Simulation summary

RPBE//rev-vdW-DF2 gives Rh(CH2CHCHCH2)Cp adsorbed on Rh(211) (remark: the same calculation in rev-vdW-DF2 missed its lab check) a formation energy (against Rh(CH2CHCHCH2)Cp(g)) of -1.25 eV and a ΔE$_{f}$ (vs. Rh(s), CH$_{4}$(g), H$_{2}$(g)) of 10.52 eV.

HSE06 gives N-doped amorphous In-Ga-O (one N_O, In:Ga = 1:5) (O site originally coordinated by two Ga (1.87, 1.94 Å) and one In (2.16 Å), Fermi level at the CBM, referenced to ½N$_{2}$ and ½O$_{2}$) (remark: a learned potential made the glass; not checked against measurements, and a related check on crystals missed; one site in one model; includes a lasting rearrangement of the glass) a ΔE$_{f}$ (charge +1) of 5.77 eV.

rev-vdW-DF2 gives Al(CH$_{3}$)Cl adsorbed on Al-terminated γ-TiAl(110) (remark: this method missed its lab check) a formation energy relative to Al(s), CH$_{4}$(g), HCl(g) and H$_{2}$(g) of -1.74 eV.

DD-PBE0 predicts that chlorine interstitial in melt-quenched amorphous InGaZnO$_{4}$ (270 K/ps) (site where it relaxes to chloride at q = -1, with a Cl–Zn bond of 2.34 Å and a Cl–In bond of 2.53 Å, Fermi level at the CBM, referenced to ½Cl$_{2}$) (remark: a learned potential made the glass; not checked against measurements; one site in one model) has a ΔE$_{f}$ (charge -1) of -1.61 eV.

r²SCAN+rVV10//rev-vdW-DF2 predicts that single-atom P adsorbate on the Co(0001) facet (remark: the same calculation in rev-vdW-DF2 missed its lab check) has an energy of formation from PH$_{3}$(g) and H$_{2}$(g) of -1.22 eV.

RPBE//rev-vdW-DF2 gives cyclo-CH(O)CHCHCHCH_ads at the Ru(10-15) surface (remark: the same calculation in rev-vdW-DF2 missed its lab check) a reaction energy to form it from the gases H$_{2}$O, CH$_{4}$ and H$_{2}$ of 6.08 eV.

RPBE//rev-vdW-DF2 predicts that Cp adsorbed on Al-terminated θ-CuAl2(001) precovered with 10.9 Al per nm² (supercell area of 1.46 nm²) (remark: the same calculation in rev-vdW-DF2 missed its lab check on clean surfaces) has an energy of formation from CH$_{4}$(g) and H$_{2}$(g) of 6.23 eV and a change in E$_{ads}$ with respect to the pristine surface (positive = less strongly bound) of -0.03 eV.

RPBE//rev-vdW-DF2 predicts that SiCl2CH2CHCH2 adsorbed on Si-terminated PtSi(011) (axes b < a < c) (remark: the same calculation in rev-vdW-DF2 missed its lab check) has a formation energy w.r.t. CH$_{4}$(g) + SiH$_{4}$(g) + HCl(g) + H$_{2}$(g) of 1.04 eV.

r2SCAN gives N-doped amorphous In-Ga-O (one N_O, In:Ga = 2:1) (O site originally coordinated by two Ga (1.86, 1.94 Å) and one In (2.26 Å), Fermi level at the CBM, referenced to ½N$_{2}$ and ½O$_{2}$) (remark: a learned potential made the glass; not checked against measurements, and a related check on crystals missed; one site in one model) a ΔE$_{f}$ (charge +1) of 4.79 eV and a ΔE$_{f}$ (charge -1) of 4.07 eV.

r²SCAN+rVV10//rev-vdW-DF2 gives atomic H adsorbed on Si-terminated tetragonal MoSi2(112) precovered with 3.2 CH per nm² (supercell area of 1.24 nm²) (remark: the same calculation in rev-vdW-DF2 missed its lab check on clean surfaces) a formation energy referenced to gas-phase H$_{2}$ of -0.78 eV and a change in E$_{ads}$ with respect to the pristine surface (positive = less strongly bound) of -0.16 eV.

RPBE//rev-vdW-DF2 predicts that CHCHNH/NiSi(010) (Ni/Si-terminated, axis convention b < a < c) (remark: the same calculation in rev-vdW-DF2 missed its lab check) has a reaction energy to form it from the gases CH$_{4}$, NH$_{3}$ and H$_{2}$ of 2.41 eV.

r²SCAN+rVV10//rev-vdW-DF2 predicts that TaHCl4 adsorbed on Al-terminated Al3Ta(110) (remark: the same calculation in rev-vdW-DF2 missed its lab check) has a ΔE$_{f}$ (vs. Ta(s), HCl(g), H$_{2}$(g)) of -5.75 eV.

RPBE//rev-vdW-DF2 predicts that SiFI adsorbed on δ-Ni$_{2}$Si(100) (b < a < c setting) with Ni termination (remark: the same calculation in rev-vdW-DF2 missed its lab check; an adsorbate has partly split) has a formation energy w.r.t. HF(g) + SiH$_{4}$(g) + HI(g) + H$_{2}$(g) of -2.79 eV.

RPBE//rev-vdW-DF2 gives CHCHCHC adsorbed on Al/Rh-terminated RhAl(110) (remark: the same calculation in rev-vdW-DF2 missed its lab check) an energy of formation from CH$_{4}$(g) and H$_{2}$(g) of 6.55 eV.

rev-vdW-DF2 gives SiHF$_{2}$ on the (211) surface of iridium (remark: this method missed its lab check) a reaction energy to form it from the gases HF, SiH$_{4}$ and H$_{2}$ of -3.87 eV.

RPBE//rev-vdW-DF2 predicts that the NH$_{2}$NH adsorbate on the Mo(110) slab with a pre-existing adlayer of 2.3 Cp rings/nm² (supercell area of 1.75 nm²) (remark: the same calculation in rev-vdW-DF2 missed its lab check on clean surfaces) has an energy of formation from NH$_{3}$(g) and H$_{2}$(g) of 1.12 eV.

r²SCAN+rVV10//rev-vdW-DF2 predicts that NiO(dmap) adsorbed on Ni(111) (dmap: 1-dimethylamino-2-propoxide) (remark: the same calculation in rev-vdW-DF2 missed its lab check) has an E$_{form}$ (ref. Ni(s), CH$_{4}$(g), H$_{2}$O(g), NH$_{3}$(g), H$_{2}$(g)) of 3.75 eV.

HISS gives interstitial O$_{2}$ in an amorphous In–Ga–Zn oxide with atomic ratio In:Ga:Zn = 1:4:1 (at a site next to a void, relaxing in charge state 0 to triplet O$_{2}$ with one O not bonded to any metal and the other bonded to In at 2.62 Å, Fermi level at the CBM, relative to O$_{2}$ gas) (remark: a learned potential made the glass; not checked against measurements, and a related check on crystals missed; without dispersion; one site in one model; includes a lasting rearrangement of the glass) a ΔE$_{f}$ (charge 0) of 1.82 eV.

optB88-vdW//rev-vdW-DF2 predicts that Ta((CH3)3CN)(HN(CH3)2)(N(CH3)2)2N adsorbed on N-terminated ε-TaN(10-11) (remark: the same calculation in rev-vdW-DF2 missed its lab check) has a formation energy relative to Ta(s), CH$_{4}$(g), NH$_{3}$(g) and H$_{2}$(g) of 2.05 eV.

RPBE//rev-vdW-DF2 predicts that SiN(CH$_{3}$)$_{2}$/C54-TiSi$_{2}$(111) (Si-terminated) (remark: the same calculation in rev-vdW-DF2 missed its lab check) has a formation energy w.r.t. CH$_{4}$(g) + NH$_{3}$(g) + SiH$_{4}$(g) + H$_{2}$(g) of 2.33 eV.

optB88-vdW//rev-vdW-DF2 gives CH$_{2}$CCHCCH$_{2}$(ads) on Al$_{3}$Sc(111) with Al/Sc termination (remark: the same calculation in rev-vdW-DF2 missed its lab check) an energy of formation from CH$_{4}$(g) and H$_{2}$(g) of 5.36 eV.

r²SCAN+rVV10//rev-vdW-DF2 predicts that cyclo[CH2CH2CH2CH2CH] adsorbed on Si-terminated CoSi2(111) (remark: the same calculation in rev-vdW-DF2 missed its lab check) has an energy of formation from CH$_{4}$(g) and H$_{2}$(g) of 3.63 eV.

HSE06 gives N-doped amorphous Ga-Zn-O (one N_O, Ga:Zn = 1:1) (O site originally coordinated by two Ga (1.83, 1.88 Å) and one Zn (1.99 Å), Fermi level at the CBM, referenced to ½N$_{2}$ and ½O$_{2}$) (remark: a learned potential made the glass; not checked against measurements, and a related check on crystals missed; a single hole may be bound too weakly; one site in one model) a ΔE$_{f}$ (charge 0) of 4.33 eV.

HSE06 gives interstitial oxygen in amorphous gallium zinc oxide (Ga:Zn = 1:5) (site that forms a peroxide in charge state 0, with O–Zn bond lengths of 1.93 and 2.08 Å for one O and 1.94 and 1.98 Å for the other, E$_{F}$ at the CBM, referenced to ½O$_{2}$) (remark: a learned potential made the glass; not checked against measurements, and a related check on crystals missed; one site in one model; includes a lasting rearrangement of the glass) a ΔE$_{f}$ (charge -2) of -1.53 eV.